First-principles data

crystal & space group & system & method & remark & result \\
\hline
gas-phase reaction Mo(OiPr)6 + NH3 → Mo(NH2)(OiPr)5 + iPrOH & - & - & transition-state theory on PBE0-D3(BJ) & not checked against measurements; the barrier from the reactants' complex may be much higher & decadic logarithm of the rate per molecule (s⁻¹) at T = 200 °C with 100 Pa of the co-reactant -9.9; decadic logarithm of the rate per molecule (s⁻¹) at T = 300 °C with 100 Pa of the co-reactant -8.0; decadic logarithm of the rate per molecule (s⁻¹) at T = 400 °C with 100 Pa of the co-reactant -6.6 \\
acetylacetone (enol) adsorbed on bare Cu2O(111) & - & coverage 0.81 per nm², intact & ωB97M-V//r2SCAN+rVV10 & - & ΔE_ads (negative means binding) -1.69 eV \\
glassy InGaZnO4 & - & O atom (neighbours Ga at 1.87 Å (which has 4 O), Ga at 1.92 Å (5 O), In at 2.09 Å (5 O); 2.91 Å from the defect) at an O vacancy (charge 0; the missing O was bonded to 2 In and 1 Ga; nearest metals In at 1.4 Å, Ga at 1.7 Å, In at 2.2 Å, Ga at 3.7 Å and Ga at 3.7 Å) & HSE06 ΔSCF on r2SCAN geometries & not checked against measurements; a learned potential made the glass & ΔE_B(O 1s) with respect to the pristine-film O average 0.08 eV \\
amorphous ternary oxide containing gallium and zinc in a mole ratio of 1 to 5 & - & Ga atom (neighbours O at 1.82, 1.83 and 1.86 Å; H at 1.62 Å; nearest metal Zn at 3.09 Å; 1.39 Å from the defect) at an O vacancy holding two H (charge +2; as one H on metal and a hydroxyl; the missing O was bonded to 2 Ga and 1 Zn; nearest metals Ga at 1.4 Å, Zn at 1.9 Å, Ga at 2.3 Å, Zn at 3.6 Å and Zn at 3.6 Å) & HSE06 on r2SCAN geometries & such values missed their lab check; a learned potential made the glass; includes a lasting rearrangement of the glass & gallium-71 quadrupolar coupling C_Q 7.7 MHz; EFG asymmetry parameter η 0.07 \\
periodic (111) heterostructure of alternating SrTiO3 and BaTiO3 perovskite layers & - & 2 and 2 cation planes in turn, stress-free, space group Cm, pseudocubic axes a ≤ b ≤ c, single domain at 0 K and fixed strain & r2SCAN+rVV10 with PBEsol's Born charges and ε∞ & this method missed its lab check; seems to include a switch that may be irreversible; the cell is polar, so this may be a frozen ferroelectric's response; omits the quantum motion that keeps real SrTiO3 non-polar & k value normal to the layers between fields of ±1 MV/cm 391; polarization induced by 1 MV/cm (normal to the layers, in the stiffer sense) 26.65 μC/cm²; energy density stored at 1 MV/cm (normal to the layers, in the stiffer sense) 6.11 J/cm³; polarization induced by 1 MV/cm (normal to the layers, in the softer sense) 42.46 μC/cm²; energy density stored at 1 MV/cm (normal to the layers, in the softer sense) 6.04 J/cm³ \\
isolated neutral Ge–Sb diatomic system & - & lowest-energy state found, with respect to the isolated atoms & scalar-relativistic PBE0 & not checked against measurements & interaction energy ΔE_int at 1.3 Å 46.30 eV; interaction energy ΔE_int at 1.4 Å 29.71 eV; interaction energy ΔE_int at 1.5 Å 18.65 eV; interaction energy ΔE_int at 1.6 Å 11.17 eV; interaction energy ΔE_int at 1.8 Å 2.707 eV; interaction energy ΔE_int at 2 Å -0.931 eV \\
the gas-phase reaction Al(CH3CH(CH2)CH3)2(N(CH3)2) → Al(CH3CH(CH2)CH2)(CH3CH(CH2)CH3) + HN(CH3)2 & - & - & transition-state theory on ωB97M-V//PBE0-D3(BJ) with Lindemann falloff & this method missed its lab check on main-group rates; the saddle lies below the separated products & log₁₀ of the unimolecular rate constant k_uni (s⁻¹) at 300 °C in 100 Pa of N2 -2.8 \\
orthorhombic TaCoB2 & Pnma & relaxed using the r2SCAN functional, b the shortest axis and c the longest & PBEsol + Boltzmann transport with a constant relaxation time & the same calculation in r2SCAN missed its lab check on Hall coefficients for a constant mean free path; a component's sign depends on the scattering that is assumed & ordinary Hall coefficient R_0 at 295 K in a weak field parallel to a (negative for electron-like carriers) 3.84 ×10⁻¹⁰ m³/C; low-field ordinary Hall constant at 295 K for a field applied along the b direction (positive if hole-like) 1.66 ×10⁻¹⁰ m³/C; low-field ordinary Hall coefficient R_H at 295 K for B ∥ c -0.403 ×10⁻¹⁰ m³/C; directionally averaged low-field Hall coefficient R_0 at T = 295 K 1.70 ×10⁻¹⁰ m³/C \\
3C-SiC & F-43m & As on C's site, with the pure elements as reservoirs & r2SCAN with HSE06 band edges & not converged with the cell's size; not checked against measurements & defect formation energy with E_F halfway between the VBM and CBM 2.64 eV; lowest-formation-energy charge state at midgap 1 e \\
reaction CHC* → CH* + C* on Al/Sc-terminated Al3Sc(111) precovered with 13.8 N per nm² & - & simulation cell of 1.16 nm² in the surface plane & RPBE//rev-vdW-DF2 & not checked against measurements; the surface itself rearranges; the layer rearranges into a lower form than its reference; the layer rearranges into a higher form than its reference, and a lower one may exist; an adsorbed state may be short-lived; an adsorbed atom has sunk below the surface; the layer has a lower arrangement that the search missed; the layer is metastable & surface reaction energy ΔE, each adsorbate in its own cell 0.56 eV \\
OH-covered wurtzite ZnO(0001) with 5.6 bridging OH groups per nm² & - & reaction O-H* + SiMe3(NMe2) → O-SiMe3* + HNMe2 (first ligand exchange), 1.08 nm² slab cell & RPBE//r2SCAN+rVV10 & r2SCAN+rVV10 missed its lab check on barriers; a higher saddle may lie on the way; a more strongly bound state lies off this path; the polar slab has an unscreened field & activation energy from the adsorbed state 1.02 eV; maximum uphill energy along the full pathway through desorption, from any state to any later one 1.43 eV \\
m-ZrO2 (110) twin boundary & - & - & r²SCAN & from thin grains and few k-points, so it can be tenths of an eV off; the two grains' band edges are offset, which narrows the gap; a lower structure may exist & energy of the highest occupied state relative to the bulk valence-band top 0.02 eV; lowest unoccupied level relative to the bulk CBM 0.20 eV \\